| compound | symmetry | case | functional | remark | result |
|---|---|---|---|---|---|
| monoclinic hafnium(IV) oxide | - | Mo interstitial (Mo_i), total magnetic moment 2 μB for q = +2 and 1 μB for q = +1, metastable configuration at q = +1 | HISS + one-dimensional multiphonon theory with HSE06 coupling | other routes probably dominate; depends on where the coupling is taken; such values missed their lab check badly, and real capture can be far faster | direct NMP electron capture cross section, 300 K, charge state +2 2.4e-21 cm² |
| 4H-carborundum | - | Ta interstitial (Ta_i), total spin moment of 1 μB in the +2 charge state and 0 μB in the +1 charge state | DD-r²SCAN + one-dimensional multiphonon theory with HSE06 coupling | from an extrapolated curve; other routes probably dominate; such values missed their lab check badly, and real capture can be far faster | direct NMP electron capture cross section, 300 K, charge state +2 1.2e-21 cm² |
| beta-Si3N4 | P63/m | P on Si's site, net spin 0 μB at charge +1 and 1 μB at charge 0 | HSE06 + one-dimensional multiphonon theory | one charge is never the lowest (negative U); from an extrapolated curve; near or past the s-wave limit, so it only shows fast capture; such values missed their lab check badly, and real capture can be far faster | direct NMP electron capture cross section, 300 K, charge state +1 8.8e-13 cm²; direct NMP electron capture cross section, 150 K, charge state +1 1.9e-12 cm²; direct NMP electron capture cross section, 450 K, charge state +1 5.4e-13 cm²; electron capture coefficient Cn at 300 K by direct multiphonon capture, initial charge state +1 1.2e-05 cm³/s; thermal activation energy of σn near 300 K, electron capture at q = +1 -0.03 eV |